InP, B_In-H_i complex, q = -1, C3v
functional: HSE06 at r²SCAN's lattice
remark: the defect has a further local mode, which wasn't calculated
d(B–H) at the defect (64-atom host supercell, 1 k-point): 1.212 Å